DFT results

When chalcopyrite AgGaS<sub>2</sub> (#122) is calculated with r2SCAN, the wavenumber ν̃ of the most intense IR line is 314 cm⁻¹, the absolute infrared intensity of the most intense band is 480 km/mol, the total integrated IR intensity is 1099 km/mol and the highest polar LO phonon frequency is 390 cm⁻¹.